| Compound | Symmetry | Case | Method | Remark | Result |
|---|---|---|---|---|---|
| O vacancy with added NH near the interface of orthorhombic HfO$_{2}$(100) on amorphous SiO$_{2}$ | - | 0.3 Å into the orthorhombic HfO2 from interface 1 | HSE06 hybrid DFT | one site in one model; shallow levels aren't counted; the passivant doesn't stay bonded at the defect; includes a wider rearrangement of the stack; a more oxidized form may be more stable; its depth differs with its charge | q$_{stable}$ at E$_{F}$ = E$_{VBM}$ of orthorhombic HfO$_{2}$ 4 e; lowest-formation-energy charge state at the CBM of orthorhombic HfO$_{2}$ 0.00 e |
| InGaZnO4 (R3m) with V on 11.1% of the Ga sites (1.4×10²¹ cm⁻³) | - | crystal with Ga and Zn in separate layers, periodic array of neutral dopants, at the undoped r2SCAN lattice, site symmetry m, no spin-orbit coupling | r2SCAN meta-GGA | not checked against measurements; another form is close in energy, and other methods may prefer it | mean energy of the second-lowest minority-spin V d level in the conduction band above the valence band edge 5.07 eV; onset of the second-lowest minority-spin V-d level in the conduction band above E$_{VBM}$ 4.97 eV; top of the second-lowest minority-spin V d state within the conduction band, measured from the VBM 5.25 eV; fractional occupancy of the second-lowest V d-derived level in the conduction band, minority spin 0.0 %; localisation on V of the next-to-lowest minority-spin V d level in the conduction band 59 % |
| Ag solute at the (11$\bar{2}$4)[1$\bar{1}$00] symmetrical tilt grain boundary in hcp Ru | - | most stable site, one solute atom per 0.65 nm² | r2SCAN meta-GGA | - | nearest Ru neighbour distance from the Ag solute 2.78 Å; Bader charge on the Ag solute atom -0.10 e; site volume of the Ag solute from Voronoi tessellation 16.3 Å^3 |
| α-cristobalite SiO$_{2}$(101) surface with 4.9 single silanol groups/nm² | - | reaction O-Ta(NMe2)4* + H2 → O-TaH(NMe2)3* + HNMe2 (co-reactant's ligand exchange; following O-H* + Ta(NMe2)5 → O-Ta(NMe2)4* + HNMe2; the grafted Ta is bonded to one O of the surface), 1.63 nm² cell | HSE06-D3(BJ)//r2SCAN+rVV10 with a ωB97M-V cluster correction | not checked against measurements | adsorption energy E$_{ads}$ of the reactant (negative = exothermic) -0.07 eV; energy of the separated products relative to the separated reactants 0.67 eV; energy change on going from infinitely separated reactants to surface-bound products, before any desorb -0.34 eV; energy cost of releasing the product molecule from the surface into the gas phase 1.01 eV |
| β-Si$_{3}$N$_{4}$(10$\bar{1}$0) termination carrying 4.5 NH$_{2}$ + 4.5 NH per nm² | - | O atom (in CHO2; bonded to C, and to Si of the surface) of the adsorbed product of the step NH2* + HCOOH → O2CH* + NH3, coverage 0.76 per nm² | r2SCAN ΔSCF on r2SCAN+rVV10 geometries | not checked against measurements; the product may have lower forms | E$_{B}$(O 1s) − E$_{B}$(O 1s, O bonded to C in HCOOH gas) -1.66 eV; ΔBE_initial(O 1s) vs. O bonded to C in HCOOH(g) 0.18 eV; final-state term of ΔBE(O 1s) vs. gas-phase HCOOH (reference O bonded to C) -1.84 eV |
| monoclinic HfO2 | P21/c | Ba on Hf's site next to S on O's site, charge +1, spin 1/2, on the O site with 3 Hf at a mean 2.08 Å, about C1 symmetry, nucleus: Ba with 7 O at 2.34 to 3.36 Å and 1 S at 2.84 Å, part of the defect, 2.84 Å from the atom with the most spin | HSE06 hybrid DFT | this charge is never the stable one | Voronoi spin population of the atom 0.024 electrons; PAW-sphere p spin population of the atom 0.009 electrons; N$_{d}$↑ − N$_{d}$↓ in the atom's PAW sphere 0.012 electrons |
| bare (10$\bar{1}$0) surface of GaN | - | etch step SOCl2(g) → Cl (on 1 Ga) + SOCl (on 1 Ga and 1 N) (SOCl2 breaking its S-Cl bond), 0.99 nm² cell | r2SCAN+rVV10 | a lower product lies off this path; charges from the smooth valence density | summed Bader partial charge of the atoms supplied by the gas (after reaction, before product desorption) -0.33 e |
| substitutionally doped 2H-MoTe$_{2}$ (P63/mmc, As on Te, site fraction 6.25%, N_As = 1.6×10²¹ cm⁻³) | - | bulk layered crystal, periodic array of neutral dopants, at the undoped r2SCAN+rVV10 lattice, no spin-orbit coupling | LAK on r2SCAN+rVV10 geometries | not checked against measurements; its carriers are neither clearly free nor bound; the valence band edge is ill-defined | calculated in-gap impurity band centroid above the valence band edge 0.07 eV; calculated energy of the in-gap impurity band bottom with respect to the valence band edge -0.23 eV; calculated upper edge of the in-gap impurity band relative to the VBM 0.44 eV; fractional occupation of the impurity band in the band gap 50 %; As character of the in-gap impurity band 8 %; in-gap IB weight on the NN atoms of As 49 % |
| surface reaction SiI$_{2}$N(CH$_{3}$)$_{2}$_ads → SiIN(CH$_{3}$)$_{2}$_ads + I_ads on C54-type TiSi$_{2}$(131) terminated by both Si and Ti atoms (axis convention a < b < c) | - | - | r2SCAN+rVV10//rev-vdW-DF2 | not checked against measurements; an adsorbate has partly split; a bond is so stretched that an adsorbate may be little more than its pieces | ΔE$_{rxn}$ (species adsorbed separately) -1.53 eV |
| monoclinic ZrO2 | P21/c | S on O's site, charge +1, spin 1/2, on the O site with 3 Zr at a mean 2.09 Å, about C1 symmetry, nucleus: O with 3 Zr at 2.07 to 2.17 Å, 3.03 Å from the atom with the most spin | HSE06 hybrid DFT | this charge is never the stable one | principal component of A(¹⁷O) with the smallest absolute value -2.18 MHz; intermediate-magnitude principal value of the ¹⁷O hyperfine tensor -2.25 MHz; ¹⁷O HFC principal value A$_{ii}$ (greatest in magnitude) -14.0 MHz; core spin-polarisation contribution to A$_{iso}$(¹⁷O) 3.08 MHz |
| adsorbed RhCl3 on Rh(111) with preadsorbed NH at 7.9 per nm² | - | surface cell area 1.01 nm² | r2SCAN+rVV10//rev-vdW-DF2 | the same calculation in rev-vdW-DF2 missed its lab check on clean surfaces; the slab's lower magnetic state isn't used | ΔE$_{ads}$ (negative for stable adsorption) -4.04 eV |
| InP | F$\bar{4}$3m, #216 | ordered alloy with Cd substituting for 1 of 8 In atoms, neutral In7CdP8 cell of symmetry F-43m, in shear on (111) along [11-2], other stresses relaxed | r2SCAN meta-GGA | - | ΔV/V$_{0}$ at shear strain γ = 42% -6.1 %; ΔV/V$_{0}$ at shear strain γ = 45.5% -7.2 % |
| product complex for the gas-phase ligand-exchange reaction SiCl$_{3}$CH$_{2}$CH$_{3}$ + Zn(C$_{2}$H$_{5}$)$_{2}$ → SiCl$_{2}$(CH$_{2}$CH$_{3}$)$_{2}$ + Zn(C$_{2}$H$_{5}$)Cl | - | singlet | PBE0-D3(BJ)//ωB97X-D3(BJ) | not checked against measurements | ΔH_298 with respect to the isolated reactants -114.1 kJ mol⁻¹ |
| interstitial H defect near the a-SiO$_{2}$/β-Ga$_{2}$O$_{3}$ interface with ($\bar{2}$01) orientation | - | 1.5 Å into the amorphous SiO2 from interface 2, bonded to 1 O at charge +1, bonded to 1 Ga at charge -1, Fermi level at the VBM of β-Ga2O3, against H2 molecules | HISS | one site in one model; the H stays a proton, with its electrons on the stack's own atoms; not checked against measurements | E$_{form}$(q = 0) 1.13 eV |
| bare WC(0001), ending in W | - | ordered monolayer of the phosphonic acid C6H7O3P (R-PO(OH)2 → RPO3H* + ½ H2, R = phenyl), 3.42 molecules per nm², 1 per cell | r2SCAN+rVV10 on rev-vdW-DF2 geometries | not checked against measurements | monolayer formation energy per molecule from the uncoated substrate and the vapor (negative values favorable) -2.96 eV; work function of the bare surface 5.14 eV |
| near-interface N DB (backed by 2 Si) in the SiO$_{2}$/Si$_{3}$N$_{4}$ stack | - | 6.6 Å into the amorphous Si3N4 from interface 2, total charge 0, reaction: N-H → bare N + H on a nearby anion | r2SCAN + transition-state theory with a kT/h prefactor | one path at one site in one model; not checked against measurements | log₁₀ of the forward reaction rate (s⁻¹) including zero-point energy at 125 °C -5.8; log₁₀ of the forward reaction rate (s⁻¹) including zero-point energy at 400 °C 2.1 |
| a parallel bilayer of CdI2-type PbCl2 in AbC AbC stacking | - | sites lettered from the bottom, anions in capitals | rev-vdW-DF2 in Quantum ESPRESSO on VASP's geometries | not checked against measurements | potential step ΔV (upper minus lower vacuum) 0.0 mV |
| HfZrO4 | Pc | N on O's site next to Sr on Hf's site, polar orthorhombic phase, Hf and Zr in alternate (001) planes, charge -1, on the O site with 2 Hf at 2.12 to 2.24 Å and 2 Zr at 2.15 to 2.26 Å | r2SCAN meta-GGA | such values missed their lab check, which had only other elements | initial-state ΔBE(Zr 3d) vs. defect-free crystal (single atom at r = 2.6 Å from defect center) -0.51 eV; initial-state ΔBE(Zr 3d) vs. defect-free crystal (single atom at r = 2.8 Å from defect center) -0.12 eV; initial-state ΔBE(Zr 3d) vs. defect-free crystal (single atom at r = 5.0 Å from defect center) 0.47 eV |
| Co substituting for Mo next to O substituting for S in free-standing single-layer 2H-MoS$_{2}$ | - | - | r2SCAN+rVV10 + SOC | such values missed their lab check | (−2/−1) charge transition level above the VBM 2.18 eV; (−2/−1) charge transition level below the CBM -0.45 eV; ε(-1/-2) − E$_{vac}$ -3.94 eV |
| Sb_6/4H-SiC(0001) with each topmost Si atom capped by one H | - | unreacted with the surface | HSE06+D3(BJ)//r2SCAN+rVV10 | the same calculation in r2SCAN+rVV10 missed its lab check; the flat form isn't level | ΔE(upright or heaped − flat-lying) -1.98 eV |
| otherwise clean Si$_{0.5}$Ge$_{0.5}$(001)-(2×1) coherently strained to Si (−2.0% strain) | - | reaction SbH* → Sb* + H* (decomposition of an adsorbed fragment; the group's H moves to a surface Si atom that is two bonds from its site) bridging the two atoms of one dimer (Si and Si), 2.36 nm² cell | r2SCAN+rVV10 | one random arrangement of the alloy | zero-point vibrational energy correction to the barrier height -0.05 eV; zero-point correction to ΔE$_{rxn}$ 0.04 eV |
| Ge(100)-(2×1):H,OH with one of each on every dimer and all OH along the same edge of the row | - | surface O atom (bonded to H and Ge, and to In of the adsorbate; 0.1 Å below the adsorbate-free surface's top heavy atom) beside the adsorbed product of the step O-H* + InMe3 → O-InMe2* + CH4, coverage 0.78 per nm² | r2SCAN+rVV10 | the product may have lower forms | internuclear distance of the oxygen-hydrogen bond 0.96 Å; internuclear distance of the oxygen-germanium bond 1.86 Å; length of the O-In bond to the adsorbed species 2.37 Å |
| In-Ga-Zn oxide (amorphous, 2:1:3 metal atomic ratio) | - | O atom (bonded to 1 In, 1 Ga and 2 Zn; 2.87 Å from the defect) at an O vacancy holding two H (charge 0; as two H on metals; the missing O was bonded to 3 In and 1 Zn; nearest metals In at 2.0 Å, Zn at 2.3 Å, In at 2.5 Å, In at 2.5 Å and Zn at 2.6 Å) | r2SCAN meta-GGA | not checked against measurements; a learned potential made the glass; with the core hole its sign may differ | O 1s binding energy shift in the initial-state approximation, relative to the O mean in the pristine film 0.74 eV; change in the atom's initial-state O 1s binding energy on introducing the defect 0.01 eV |
| reaction Al(C2H5)2(acac)* → Al(C2H5)2* + acac* on Al/Cu-terminated θ-CuAl2(101) | - | acac: acetylacetonate | harmonic transition-state theory on r2SCAN+rVV10//rev-vdW-DF2 | the same calculation in rev-vdW-DF2 missed its lab check on barriers; the barrier may be far too high, as the path may not begin at the reactant's lowest pose; DFT didn't follow the whole path | 200 °C forward rate constant, log10(k/s⁻¹) 5.3; 300 °C forward rate constant, log10(k/s⁻¹) 6.9; 400 °C forward rate constant, log10(k/s⁻¹) 7.9; log10 of the reverse reaction rate per site in s⁻¹ at unit coverages and 300 °C 6.6; log10 of the reactive uptake coefficient per gas-surface collision at T = 300 °C -1.6 |
| t-phase HfO$_{2}$ (space group P42/nmc) with 6.25 cation% Y and 3.12 cation% Mo | - | stress-free, one quasi-random Hf29Y2MoO64 cell | HSE06 on r2SCAN+rVV10 geometries | not checked against measurements | highest occupied energy level vs. that of the polar Pca2_1 polymorph, aligned on the anions -0.12 eV; CBO with respect to the polar Pca21 phase, aligned at the anions 0.43 eV |
| amorphous In-Zn oxide (In:Zn = 1:3) | - | O atom (bonded to 2 In and 2 Zn; 2.63 Å from the defect) at an O vacancy (charge 0; the missing O was bonded to 1 In and 3 Zn; nearest metals Zn at 1.5 Å, Zn at 1.5 Å, In at 2.1 Å, Zn at 2.5 Å and Zn at 3.0 Å) | r2SCAN meta-GGA | such values missed their lab check; a learned potential made the glass; it may ionize in a larger cell | ¹⁷O quadrupole coupling constant (C_Q) 3.80 MHz; quadrupolar asymmetry parameter η$_{Q}$ 0.58 |
| Ti_Ir at the Σ3 (112)[1$\bar{1}$0] STGB in CsCl-type IrAl | - | one solute atom per 0.88 nm² | RPBE | not checked against measurements | change in ideal work of separation per segregant atom, Rice-Wang thermodynamic model, segregant at its most favourable site on either fracture surface (negative if embrittling) -1.46 eV |
| α-Al$_{2}$O$_{3}$(0001) (hydroxylated, bridging OH: 15.3 nm⁻²) | - | band of the antisymmetric deformation of CH3 bonded to C (2 modes per cell) at the reacting site after the step O-SiMe3* + ZnEt2 → O-ZnEt* + SiMe3Et (earlier: SiMe3(NMe2) binds at O-H and loses NMe2 as HNMe2), 1.4 nm² cell | rev-vdW-DF2 | not checked against measurements; the product may have lower forms | integrated IR absorption intensity per cell, polarised along the surface normal 1.4 km/mol |
| Ce substituting for Zn at the 180° domain wall on (21$\bar{3}$0) in wurtzite ZnO | - | an IDB* with a kink every 2½ cells, whose step moves those kinks, charge +2, one defect per 89 Å² of wall | r2SCAN on r2SCAN+rVV10 geometries | not checked against measurements; one structure has almost no gap; uncorrected for its images' field, which can attract the wall | domain-wall step barrier through the defect, easier direction 0.066 eV; domain-wall step barrier through the defect, harder direction 0.068 eV; overall barrier to wall passage through the defect, lower-barrier direction 0.734 eV; overall energy barrier for the domain wall to pass the defect, harder direction 0.746 eV |
| orthorhombic (Pca2_1) HfO$_{2}$(001) ferroelectric capacitor with Ti-terminated TiN(111) electrodes at zero bias | - | 8 cation planes thick, rock-salt TiN strained to fit the film, abrupt single-domain model, polarization counted from cubic fluorite, polarized from bottom to top, with one O moved from the film's outermost layer into the electrode at the bottom interface, one per 79 Å², neutral cell | r2SCAN+rVV10 | not checked against measurements; an electrode reconstructed; the defect may be spread over several sites | distance between the vacant site and its nearest Ti neighbour in the relaxed structure 1.86 Å; distance between the vacant site and its nearest O neighbour in the relaxed structure 2.40 Å; distance between the vacant site and its nearest Hf neighbour in the relaxed structure 2.33 Å; relaxed distance from the displaced O to its nearest Ti neighbor 2.11 Å; distance from the moved O to the nearest O (after relaxation) 2.82 Å |
| elementary step SiH(CH$_{3}$)$_{3}$* → Si(CH$_{3}$)$_{3}$* + H* on Mo(110) precovered with 2.3 cyclopentadienyl groups per nm² | - | 1.75 nm² cell | harmonic transition-state theory on RPBE//rev-vdW-DF2 | an adsorbed state may be short-lived; may be too fast, as any rise to the separated fragments isn't counted; the reactant is unbound in this method, so this means little | 200 °C forward rate constant, log10(k/s⁻¹) 9.0; 300 °C forward rate constant, log10(k/s⁻¹) 9.5; 400 °C forward rate constant, log10(k/s⁻¹) 9.8 |
| AlP | F$\bar{4}$3m, #216 | in shear on (111) along [1-10], other stresses relaxed | r2SCAN meta-GGA | not checked against measurements | engineering shear strain γ$_{m}$ corresponding to the stress maximum 35 % |